Calculated properties

We ran DFT (r2SCAN) on a Ga atom (neighbours O at 1.81, 1.84, 1.84 and 1.91 Å; nearest metal In at 2.93 Å; 2.99 Å from the defect) at interstitial H (charge 0; as H on metal; nearest metals Zn at 1.8 Å, Zn at 2.7 Å, Ga at 3.0 Å, Ga at 3.3 Å and Ga at 3.3 Å) in am-InGaZnO$_4$ (remark: a learned potential made the glass; this method's Ga and In couplings were 30 to 70% too small in two measured radicals; the isotropic part lacks core polarization; this form is never the stable one in HSE06) and found that its ⁶⁹Ga isotropic HFC constant is -17.0 MHz, its principal value of A(⁶⁹Ga) with the smallest magnitude is -16.5 MHz, its intermediate-magnitude ⁶⁹Ga A-tensor principal component is -17.0 MHz and its ⁶⁹Ga hyperfine coupling A$_{zz}$ (largest-magnitude principal value) is -17.4 MHz. We ran DFT (r2SCAN) on a Ga atom (neighbours O at 1.88, 1.94, 2.08 and 2.31 Å; nearest metal Ga at 2.99 Å; 1.89 Å from the defect) with the most spin in its sphere at an O vacancy (charge +1; the missing O was bonded to 3 Ga; nearest metals Ga at 1.9 Å, Ga at 2.3 Å, Ga at 2.9 Å, Ga at 3.2 Å and Ga at 3.5 Å) in am-Ga$_2$O$_3$ (remark: not checked against measurements; a learned potential made the glass; this method's Ga and In couplings were 30 to 70% too small in two measured radicals; the isotropic part lacks core polarization; this form is never the stable one in HSE06) and found that its ⁶⁹Ga isotropic HFC constant is 4044 MHz, its principal value of A(⁶⁹Ga) with the smallest magnitude is 3967 MHz, its intermediate-magnitude ⁶⁹Ga A-tensor principal component is 3969 MHz and its ⁶⁹Ga hyperfine coupling A$_{zz}$ (largest-magnitude principal value) is 4197 MHz.